DFT results

formula; space group; case; functional; mean density of states in a window of roughly ±0.4 eV centred on EF [states/eV per atom]; spin polarisation in the vicinity of the Fermi level [%]; largest single-site spin moment (m_max) [Bohr magnetons]
L12 CrPt3; Pm-3m; substitutional indium impurity at the chromium site, substitution level 1/8; r2SCAN+rVV10; 1.044; 47.87; 3.198